DFT results

Calculations on CHOH on EtCp-precovered Ru(0001) (1.9 EtCp/nm²) (simulation cell of 1.59 nm² in the surface plane) with r2SCAN+rVV10//rev-vdW-DF2 (remark: the same calculation in rev-vdW-DF2 missed its lab check on clean surfaces; an adsorbed state may be short-lived; the clean surface's cell may differ in width) yield a ΔE<sub>ads</sub> relative to the clean surface (positive = weaker adsorption) of 0.10 eV.
Calculations on CH<sub>2</sub>CH on O-precovered Mo(110) (8.0 O/nm²) (simulation cell of 1.12 nm² in the surface plane) with r2SCAN+rVV10//rev-vdW-DF2 (remark: the same calculation in rev-vdW-DF2 missed its lab check on clean surfaces; the layer rearranges into a higher form than its reference, and a lower one may exist; an adsorbed state may be short-lived) yield a ΔE<sub>ads</sub> relative to the clean surface (positive = weaker adsorption) of 0.89 eV.